DFT results

At the r2SCAN level, LaTi6Rh4 (#129) shows a total magnetic moment per atom of 0.00 μ_B/atom.
According to r2SCAN, K2MoO4 (P21/c) has a crystallographic density Dx of 3.08 g/cm^3, an E_hull (compound itself excluded from the hull) of 10 meV atom⁻¹ and an E_coh of 4.94 eV atom⁻¹. Experiment gives K2MoO4 (monoclinic, C2/m) a density of 3.105 g/cm³ (X-ray powder diffraction).